Calculated properties

When FrCsPb2F6 (space group Fm-3m) (-1.6% biaxial strain in the (111) plane) is calculated with HSE, the computed band gap is 3.81 eV.

When Ta<sub>5</sub>NbS<sub>6</sub> (space group P-31m) is calculated with rSCAN, the computed band gap is 0.00 eV.